When orthorhombic Cu₂ZnSiSe₄ is calculated with an optimally tuned hybrid (PBE-based), the tuned short-range exact-exchange admixture is 26.4 % and the spread of the WF selected for tuning is 3.97 Å². We ran r2SCAN+rVV10 on a LaOS(1 0 0) slab [Cmce] and found that its γ_surf is 0.8 J m⁻².